Simulation summary

With ωB97X-D3(BJ), we obtain for gaseous RuOCl4⁻ (doublet, anion of: tetrachlorooxoruthenium) a ruthenium–oxygen distance of 1.637 angstrom, a shortest central atom–ligand distance d(Ru–Cl) of 2.236 angstrom, a max. central atom-ligand distance d(Ru-Cl) of 2.346 angstrom, a min ∠Cl-Ru-Cl of 88 deg, a max. bond angle Cl-Ru-Cl of 171 deg and a smallest chlorine–ruthenium–oxygen angle of 95 deg.